Computed values

FrAuSe (francium gold selenide) (Cmcm, no. 63), using the FrAuS cell parameters by PBEsol (remark: doubtful) -> relative permittivity εr (electronic contribution, averaged over directions) 5.545, directionally averaged long-wavelength refractive index 2.355
RbB2NbO6 (R-3, no. 148) by r2SCAN -> ΔHf -2.69 eV per atom
Mg4SSe3 (Pm-3m), +1.6% uniaxial strain along [110] by PBEsol (remark: without LO-TO splitting) -> top zone-centre optical mode 248 cm^-1
Cs2P2SO5 (Imm2, no. 44), under biaxial strain of +2% in the (001) plane by r2SCAN (remark: without LO-TO splitting) -> top zone-centre optical mode 1253 cm^-1